According to r2SCAN with spin–orbit coupling, Cs4CdGe2O7 [P-1] has a valence-band spin splitting of 0.00 meV, a spin-splitting parameter α of the valence band of 0.00 eV Å, a conduction band spin-splitting energy of 0.00 meV and a spin-splitting parameter α of the conduction band of 0.00 eV Å.

At the r2SCAN with spin–orbit coupling level, TlScCr₂O₈ [P-3m1, trigonal] shows a valence-band spin splitting of 0.00 meV, a spin-splitting parameter α of the valence band of 0.00 eV Å, a conduction band spin-splitting energy of 0.00 meV and a spin-splitting parameter α of the conduction band of 0.00 eV Å.

At the r2SCAN with spin–orbit coupling level, Pb₃O₂(SO₃) [Cmc2₁, orthorhombic] shows a valence-band spin splitting of 6 meV, a conduction band spin-splitting energy of 9 meV and a spin-splitting parameter α of the conduction band of 0.19 eV Å.

According to r2SCAN with spin–orbit coupling, C₄H₂N₂O₄ [P2₁2₁2₁, orthorhombic] has a valence-band spin splitting of 0.00 meV and a conduction band spin-splitting energy of 0.00 meV.

According to r2SCAN with spin–orbit coupling, (NH₃OH)₂TiF₆·2H₂O [P2₁/c, monoclinic] has a valence-band spin splitting of 0.00 meV, a spin-splitting parameter α of the valence band of 0.00 eV Å, a conduction band spin-splitting energy of 0.00 meV and a spin-splitting parameter α of the conduction band of 0.00 eV Å.

According to r2SCAN with spin–orbit coupling, Fr₂NbOF₅ [I4mm, tetragonal] has a valence-band spin splitting of 2 meV, a spin-splitting parameter α of the valence band of 0.07 eV Å and a conduction band spin-splitting energy of 0.00 meV.

At the r2SCAN with spin–orbit coupling level, Cs₂SnAs₂ [Ibam, orthorhombic] shows a valence-band spin splitting of 0.00 meV, a spin-splitting parameter α of the valence band of 0.00 eV Å, a conduction band spin-splitting energy of 0.00 meV and a spin-splitting parameter α of the conduction band of 0.00 eV Å.

According to r2SCAN with spin–orbit coupling, C12H19NO3 [P1] has a valence-band spin splitting of 0.00 meV and a conduction band spin-splitting energy of 0.00 meV.

At the r2SCAN with spin–orbit coupling level, Cs₃Mg₂HgF₉ [P-3m1, trigonal] shows a valence-band spin splitting of 0.00 meV, a spin-splitting parameter α of the valence band of 0.00 eV Å, a conduction band spin-splitting energy of 0.00 meV and a spin-splitting parameter α of the conduction band of 0.00 eV Å.

According to r2SCAN with spin–orbit coupling, Sr₆PbO₈ [Fm-3m, cubic] has a valence-band spin splitting of 0.00 meV, a spin-splitting parameter α of the valence band of 0.00 eV Å, a conduction band spin-splitting energy of 0.00 meV and a spin-splitting parameter α of the conduction band of 0.00 eV Å.

At the r2SCAN with spin–orbit coupling level, KTlO [C2/m, monoclinic] shows a valence-band spin splitting of 0.00 meV, a spin-splitting parameter α of the valence band of 0.00 eV Å, a conduction band spin-splitting energy of 0.00 meV and a spin-splitting parameter α of the conduction band of 0.00 eV Å.

According to r2SCAN with spin–orbit coupling, ScZrTaO6 [P42nm] has a valence-band spin splitting of 0.00 meV and a conduction band spin-splitting energy of 32 meV.

At the r2SCAN with spin–orbit coupling level, KNaNb2O6 [Pm] shows a valence-band spin splitting of 0.00 meV and a conduction band spin-splitting energy of 0.00 meV.

According to r2SCAN with spin–orbit coupling, C₁₄H₁₅Cl₂HgN₃ [P-1, triclinic] has a valence-band spin splitting of 0.00 meV, a spin-splitting parameter α of the valence band of 0.00 eV Å, a conduction band spin-splitting energy of 0.00 meV and a spin-splitting parameter α of the conduction band of 0.00 eV Å.

At the r2SCAN with spin–orbit coupling level, La₂AgGaS₅ [Cmc2₁, orthorhombic] shows a valence-band spin splitting of 41 meV and a conduction band spin-splitting energy of 0.00 meV.

According to r2SCAN with spin–orbit coupling, Tl₂ZrS₃ [P2₁/m, monoclinic] has a valence-band spin splitting of 0.00 meV, a spin-splitting parameter α of the valence band of 0.00 eV Å, a conduction band spin-splitting energy of 0.00 meV and a spin-splitting parameter α of the conduction band of 0.00 eV Å.